Computed values

ωB97M-V/SMD//B3LYP-D4 run on reaction of aqueous HF2⁻ with Si(SiH3)3-Cl (a cluster model of Si after halogen etching) that breaks the Si-Cl bond, 3 further explicit waters, etchant at 1 mol/L, associative path (remark: this method missed its lab check) finished: gas-phase electronic contribution to the activation free energy at 25 °C = -109.1 kJ mol⁻¹, continuum solvation component of the Gibbs free energy barrier at 25 °C = 66.0 kJ mol⁻¹, contribution of the zero-point energy change to the free energy of activation at 25 °C = 9.9 kJ mol⁻¹, thermal enthalpy contribution to the Gibbs free energy of activation at 25 °C = 3.1 kJ mol⁻¹, −TΔ‡S (25 °C) = 48.1 kJ mol⁻¹
rev-vdW-DF2 run on HCl on Co/Si-terminated CoSi(100) with 15.4 preadsorbed H atoms/nm², 1.17 nm² cell finished: chlorine–hydrogen bond length in the adsorbate = 1.32 Å
RPBE//r2SCAN+rVV10 run on (2×1)-reconstructed Si(100) surface with each dimer atom capped by a single H, etch step (*Si)2(*SiH)Si• + HCl(g) → (*Si)2(*SiH)SiCl + H(g) (the dangling bond taking Cl from HCl), 1.18 nm² cell (remark: r2SCAN+rVV10 missed its lab check on barriers; semilocal DFT tends to lower or remove radicals' barriers) finished: intrinsic activation barrier (referenced to the adsorbed reactants) = 0.78 eV, relative TS energy (separated reactants = 0) = 0.81 eV, reverse activation energy relative to the adsorbed products = 0.22 eV, overall energy barrier (largest increase from any state to a subsequent one, including desorption) = 0.81 eV
RPBE ΔSCF on r2SCAN+rVV10 geometries run on clean (100) surface of TiN, C atom (bonded to H and 2 C; one of 3 alike) of intact adsorbed benzaldehyde, coverage 0.86 per nm² (remark: not checked against measurements) finished: core-level C 1s binding-energy shift (relative to C bonded to H and 2 C in gaseous benzaldehyde, a mean over 3 such atoms, after adding the adsorbate-free surface's work function) = -3.40 eV
DD-PBE0 on HSE06 geometries run on hafnon (hafnium silicate), vacancy–Ti complex (v_O–Ti_Hf), charge -2, spin 1, about Cs symmetry, nucleus: O with 1 Si at 1.69 Å and 2 Hf at 2.14 to 2.22 Å, 3.97 Å from the atom with the most spin finished: isotropic ¹⁷O HFCC = 3.94 MHz, anisotropic ¹⁷O hyperfine coupling constant b (A∥ = a + 2b) = -0.19 MHz, CQ(¹⁷O) = -2.67 MHz, spin density integrated over the atom's Voronoi cell = -0.002 electrons
rev-vdW-DF2//r2SCAN+rVV10 run on SiH2Cl2 on hydroxylated m-ZrO2 (-111) with 2.3 on-top OH, 2.3 bridging OH and 2.3 co-adsorbed H2O molecules per nm², coverage 0.75 per nm², intact (remark: not checked against measurements; partly dissociated, with a bond stretched by over 18%; at best metastable, as a reacted form is lower in r2SCAN+rVV10; a bond of the surface opens) finished: adsorption energy, negative when adsorption is favourable = -1.13 eV
DFT-r2SCAN run on amorphous ternary oxide containing indium and gallium in a mole ratio of 2 to 1, Ga atom (bonded to 4 O; 3.74 Å from the defect) at interstitial H (charge +1; as a hydroxyl; nearest metals In at 2.6 Å, Ga at 2.6 Å, In at 2.7 Å, In at 2.8 Å and In at 3.5 Å) (remark: not checked against measurements; a learned potential made the glass; without the cell's charged background, about 0.2 eV higher per unit of positive charge; with the core hole its sign may differ) finished: ΔEB(Ga 1s, initial state) with respect to the pristine-film Ga average = -0.39 eV, initial-state chemical shift of the Ga 1s XPS binding energy from the same atom's defect-free value = -0.03 eV
r2SCAN ΔSCF on HSE06 geometries run on Al2O3 on the As-terminated In0.5Ga0.5As(001) surface, As atom (bonded to 1 Al at 2.42 Å, 1 Ga at 2.45 Å and 1 In at 2.62 Å; 4.9 Å from the defect's centre; 0.7 Å into the In0.5Ga0.5As from the interface) at an O vacancy (charge 0; 1.0 Å into the amorphous Al2O3 from the interface) in a stack (remark: atoms' shifts narrowly missed their lab check; one small model of the interface; the alloy is an ordered stand-in; includes a wider rearrangement of the stack) finished: ΔEB(As 3d) relative to the same atom in the defect-free system = -0.69 eV